DFT results

- β-SiC, boron–carbon complex (B_Si–C_Si), 3C polytype, charge 0, spin 1/2, about Cs symmetry, nucleus: C with 4 C at 1.57 to 1.68 Å, part of the defect, 1.57 Å from the atom with the most spin: r2SCAN on HSE06 geometries net unpaired spin inside the atomic Voronoi polyhedron -0.012 electrons
- tetragonal (P42/nmc) ZrO2 with Zn on 6.25% of the cation sites and Mo on 6.25% of the cation sites, stress-free, one quasi-random Zr28Zn2Mo2O64 cell: DFT-HSE06 (remark: not checked against measurements; the tetragonal cell is distorted, and is tetragonal only on average; the cell is held, and may deform if free) one third of the trace of the optical dielectric tensor 4.73